First-principles data

As measured, Ag (Fm-3m) has a plasma energy of 9.01 eV. When Ag in Fm-3m is calculated with GGA-PBE, the density of states within about 0.4 eV of the Fermi level is 0.272 states/eV per atom, the Drude plasma energy (mean over directions) is 8.988 eV and the resistivity times mean free path, ρλ (mean over directions) is 8.667 10⁻¹⁶ Ω m². We ran r2SCAN meta-GGA on ordered Hf0.25Zr0.75N in #65 and found that its density of states within about 0.4 eV of the Fermi level is 0.318 states/eV per atom. When Sc2In in P63/mmc is calculated with LAK (remark: doubtful), the density of states within about 0.4 eV of the Fermi level is 1.001 states/eV per atom. When CoIr in #187 (superlattice with a 3 + 3 repeat) is calculated with GGA-PBEsol, the density of states within about 0.4 eV of the Fermi level is 1.129 states/eV per atom, the spin polarisation near the Fermi level is -12.71 %, the largest spin moment on one atom is 1.700 μB, the Drude plasma energy (mean over directions) is 6.247 eV, the Drude plasma energy (in the basal plane) is 6.747 eV and the Drude plasma energy (along c) is 5.103 eV. When MgCuSn in #216 is calculated with rev-vdW-DF2, the density of states within about 0.4 eV of the Fermi level is 0.342 states/eV per atom. We ran rSCAN on PdPtSi2 in #11 (superlattice with a 1 + 1 repeat) (remark: doubtful: the average over energy may be far from the value at the Fermi level itself, and can even change the other way) and found that its density of states within about 0.4 eV of the Fermi level is 0.230 states/eV per atom. When ordered CdTe0.5Se0.5 in #12 is calculated with LAK (remark: doubtful), the density of states within about 0.4 eV of the Fermi level is 0.104 states/eV per atom. We ran r2SCAN meta-GGA on Hf2ZrCB2 in #156 and found that its density of states within about 0.4 eV of the Fermi level is 0.381 states/eV per atom. We ran DFT-LDA on LaNiC2 in Amm2 and found that its density of states within about 0.4 eV of the Fermi level is 0.445 states/eV per atom. When Li2AgBi in F-43m is calculated with r2SCAN meta-GGA, the density of states within about 0.4 eV of the Fermi level is 0.049 states/eV per atom. When ordered Mo0.5W0.5B4 in #59 (superlattice with a 2 + 2 repeat) is calculated with WC, the density of states within about 0.4 eV of the Fermi level is 0.103 states/eV per atom. We ran DFT-LDA on CoNiSi4 in P4/nmm (2 + 2 superlattice) and found that its density of states within about 0.4 eV of the Fermi level is 0.205 states/eV per atom. When WMo2 in Fmmm is calculated with GGA-PBE, the density of states within about 0.4 eV of the Fermi level is 0.594 states/eV per atom. We ran LAK on ordered Hf0.5Ti0.5Si in #11 and found that its density of states within about 0.4 eV of the Fermi level is 0.314 states/eV per atom. We ran r2SCAN meta-GGA on NbWS2Se2 in Pm (1 + 1 superlattice) and found that its density of states within about 0.4 eV of the Fermi level is 0.345 states/eV per atom. We ran LAK on LaYRh2As2 in Imm2 (1 + 1 superlattice) and found that its density of states within about 0.4 eV of the Fermi level is 0.487 states/eV per atom. We ran GGA-PBEsol on TaNbCN in #187 (superlattice with a 2 + 2 repeat) and found that its density of states within about 0.4 eV of the Fermi level is 0.478 states/eV per atom. When tulameenite (FePt2Cu) is calculated with PW91 (remark: not the ground state), the density of states within about 0.4 eV of the Fermi level is 0.697 states/eV per atom, the spin polarisation near the Fermi level is -54.09 % and the largest spin moment on one atom is 3.265 μB. We ran optB86b-vdW on Zr4CN3 in #12 and found that its density of states within about 0.4 eV of the Fermi level is 0.295 states/eV per atom. When CuNiInSb in #4 (superlattice with a 2 + 2 repeat) is calculated with DFT-LDA, the density of states within about 0.4 eV of the Fermi level is 0.367 states/eV per atom. When LiMg in #164 (superlattice with a 4 + 4 repeat) is calculated with DFT-LDA, the density of states within about 0.4 eV of the Fermi level is 0.426 states/eV per atom. We ran SCAN on 211 MAX phase Nb2AlC and found that its density of states within about 0.4 eV of the Fermi level is 0.359 states/eV per atom. When MnFeNi2Ge2 in #164 (superlattice with a 1 + 1 repeat) is calculated with revPBE, the density of states within about 0.4 eV of the Fermi level is 0.740 states/eV per atom, the spin polarisation near the Fermi level is -35.56 % and the largest spin moment on one atom is 3.143 μB. When AgAuPdSn in #31 is calculated with rSCAN, the density of states within about 0.4 eV of the Fermi level is 0.360 states/eV per atom. When Co2NiPtGe2Si2 in P4mm (2 + 2 superlattice) is calculated with optB88-vdW (remark: doubtful), the density of states within about 0.4 eV of the Fermi level is 0.512 states/eV per atom and the spin polarisation near the Fermi level is -8.37 %. We ran TPSS on Sr2TiRuO6 in #123 (remark: doubtful) and found that its density of states within about 0.4 eV of the Fermi level is 0.343 states/eV per atom and its largest spin moment on one atom is 0.185 μB. When ordered Hf0.5Zr0.5 in #164 (superlattice with a 2 + 2 repeat) is calculated with GGA-PBE, the density of states within about 0.4 eV of the Fermi level is 1.009 states/eV per atom, the Drude plasma energy (mean over directions) is 3.820 eV, the Drude plasma energy (in the basal plane) is 3.848 eV, the Drude plasma energy (along c) is 3.763 eV, the resistivity times mean free path, ρλ (mean over directions) is 14.98 10⁻¹⁶ Ω m² and the resistivity times mean free path, ρλ (in the basal plane) is 15.56 10⁻¹⁶ Ω m². We ran GGA-PBEsol on K2La2BiSb in #44 (superlattice with a 1 + 1 repeat) and found that its density of states within about 0.4 eV of the Fermi level is 0.677 states/eV per atom. We ran r2SCAN meta-GGA on TiWC in #156 and found that its density of states within about 0.4 eV of the Fermi level is 0.356 states/eV per atom. When CrFeC2 in #187 is calculated with GGA-PBE, the density of states within about 0.4 eV of the Fermi level is 0.699 states/eV per atom and the spin polarisation near the Fermi level is 9.71 %. When Cu2OSe in #5 is calculated with RPBE, the density of states within about 0.4 eV of the Fermi level is 0.404 states/eV per atom. When Fe4CoNiPt2 in #47 (superlattice with a 2 + 2 repeat) is calculated with GGA-PBEsol (remark: doubtful), the density of states within about 0.4 eV of the Fermi level is 0.944 states/eV per atom, the spin polarisation near the Fermi level is -36.58 % and the largest spin moment on one atom is 2.692 μB.